Simulation summary

formula, symmetry, case, functional, remark, result
alpha-quartz O2Si, No. 154, "Ga_Si-Li_i associate, charge +1, spin 1/2, about C1 symmetry, nucleus: Si with 4 O at 1.59 to 1.70 Å, 1.7 Å from the atom with the most spin", DFT-HSE06, "HSE06, which gave the structure, may spread the hole too far; the isotropic part lacks core polarization", weakest principal silicon-29 hyperfine coupling 29.5 MHz; middle principal silicon-29 HFC value by magnitude 30.7 MHz; largest-magnitude principal value of the ²⁹Si hyperfine tensor 32.1 MHz
monoclinic HfO2, No. 14, "Nb_Hf-H_i associate, defect charge of 0", DFT-r2SCAN, -, q_Bader(Hf) for one atom 3.8 Å from the defect center 2.65 e; q_Bader(O) for one atom 4.3 Å from the defect center -1.35 e
monoclinic O2Zr, No. 14, "Ca_Zr-V_O associate, charge state -2, at the O site coordinated by 3 Zr at 2.05–2.16 Å", DFT-r2SCAN, such values missed their lab check, "O 1s binding energy shift relative to defect-free bulk in the initial-state approximation (single atom 2.3 Å from the defect centre) -0.63 eV; initial-state O 1s core-level binding-energy shift relative to the perfect crystal (single atom 2.4 Å from the defect center, lower value of the 2 inequivalent sites at that distance) -0.79 eV; initial-state chemical shift of the oxygen 1s binding energy, referenced to the perfect lattice, for the atom with the higher value of 2 distinct kinds lying 2.4 Å from the centre of the defect -0.70 eV; O 1s binding energy shift relative to defect-free bulk in the initial-state approximation (single atom 2.7 Å from the defect centre) -0.76 eV; O 1s binding energy shift relative to defect-free bulk in the initial-state approximation (single atom 2.9 Å from the defect centre) -0.70 eV; O 1s binding energy shift relative to defect-free bulk in the initial-state approximation (single atom 3.1 Å from the defect centre) -0.21 eV"